Crystal & Symmetry & Case & Theory & Result \\
\hline
chalcopyrite MgSiAs2 & - & [100], [001] shear strain component = +2.25% & DFT-PBEsol & median optical transition energy 3.854 eV; strain energy per atom 1.517 meV atom⁻¹; shear stress 0.923 GPa \\
orthorhombic In2GaS & Cmcm, No. 63 & (010) plane strained biaxially by -3% & DFT (r2SCAN) & atomic volume 21.8 Å^3/atom \\